Simulation summary

We ran r²SCAN-D4/SMD//B3LYP-D4 on the aqueous cleavage of the Si-Ge bond of Si(OH)-Ge at a corner of a ten-atom cage cut from silicon and capped with H, as on a (111) face, with Si elsewhere (a cluster model of SiGe) by OH⁻ (3 further explicit waters, etchant at 1 mol/L, an alternative to the lowest path found, associative path) (remark: this method missed its lab check; ωB97M-V's barriers for Ge and SiGe are far above those from measured etch rates) and found that its ΔG‡ at 25 °C (maximum rise in G from the reactants or any prior minimum) is 64.2 kJ/mol. We ran r²SCAN-D4/SMD//B3LYP-D4 on acid hydrolysis of the Si-C bond of SiF3-C6H5 by H3O⁺ in water (cluster model of an as-deposited or plasma-treated low-k film) (microsolvated by 3 extra waters, 1 mol/L etchant, associative route, not the most favorable path found) (remark: this method missed its lab check; probably too high, as the hydronium must stay beside the bond) and found that its ΔG‡ at 25 °C (maximum rise in G from the reactants or any prior minimum) is 130.4 kJ/mol. We ran ωB97M-V/C-PCM//B3LYP-D4 on H3PO4-mediated Si–N bond hydrolysis in Si(OH)3–N(CH3)2 (SiCN cluster model) in water (plus 3 explicit H2O, etchant conc. 1 M, proceeding associatively) (remark: this method missed its lab check; ωB97M-V's Si-N barriers are far below those from measured etch rates) and found that its ΔG‡ at 25 °C (maximum rise in G from the reactants or any prior minimum) is 20.3 kJ/mol and its base-10 logarithm of the per-bond Eyring rate in s⁻¹ at 25 °C and an etchant concentration of 1 mol L⁻¹ is 9.2. When water attack on cluster-modeled SiGe (Si(OH)F2-GeH3) with Si-Ge bond rupture in aqueous solution (model with 3 extra explicit waters, reacting associatively in pure water) is calculated with PBE0-D3(BJ)/SMD//B3LYP-D4 (remark: this method missed its lab check; ωB97M-V's barriers for Ge and SiGe are far above those from measured etch rates), the ΔG‡ at 25 °C (maximum rise in G from the reactants or any prior minimum) is 67.7 kJ/mol and the log10 k (Eyring, per bond, k in s⁻¹, 25 °C, pure water) is 0.9.